DFT results

S at the Σ3 (110) twist grain boundary in bcc Mo (one solute atom per 0.84 nm²) was studied in RPBE (remark: only its sign in r2SCAN was checked against measurements), where its Rice-Wang strengthening energy per solute atom (positive = strengthening, negative = embrittling), solute in its most stable site on either fracture surface equals -3.77 eV.